First-principles data

| Formula | Theory | Remark | Result |
|---|---|---|---|
| dissociation of adsorbed NH2N into adsorbed NH2 and adsorbed N on the N/Ti-terminated (100) surface of TiN | harmonic transition-state theory on RPBE//rev-vdW-DF2 | - | base-10 logarithm of the forward reaction rate constant in s⁻¹ at 200 °C 0.7; base-10 logarithm of the forward reaction rate constant in s⁻¹ at 300 °C 2.8; base-10 logarithm of the forward reaction rate constant in s⁻¹ at 400 °C 4.3; log10 kb (s⁻¹ per site, unit coverages) at 300 °C -1.5 |
| *CH3CH → *CH3C + *H over Mo(111) | harmonic transition-state theory on RPBE//rev-vdW-DF2 | - | base-10 logarithm of the forward reaction rate constant in s⁻¹ at 200 °C 8.9; base-10 logarithm of the forward reaction rate constant in s⁻¹ at 300 °C 9.5; base-10 logarithm of the forward reaction rate constant in s⁻¹ at 400 °C 9.9; log10 kb (s⁻¹ per site, unit coverages) at 300 °C 5.8 |
| reaction CH3NC(CH3)NC* + O* → CH2NC(CH3)NC* + OH* on the Ru(10-15) surface | harmonic transition-state theory on rev-vdW-DF2 | this method missed its lab check on barriers | log10 of the forward rate constant in s⁻¹ at 200 °C, per site at unit coverages -1.7; log10 of the forward rate constant in s⁻¹ at 300 °C, per site at unit coverages 0.8; log10 of the forward rate constant in s⁻¹ at 400 °C, per site at unit coverages 2.6; log10 kb (s⁻¹ per site, unit coverages) at 300 °C 0.5 |
| elementary step Si3H8* + * → SiH3SiHSiH3* + H* on C54-TiSi2(111) with Si termination | harmonic transition-state theory on RPBE//rev-vdW-DF2 | it probably has a faster way to split; the reactant is unbound in this method, so this means little | base-10 logarithm of the forward reaction rate constant in s⁻¹ at 200 °C 13.0; base-10 logarithm of the forward reaction rate constant in s⁻¹ at 300 °C 13.1; base-10 logarithm of the forward reaction rate constant in s⁻¹ at 400 °C 13.1 |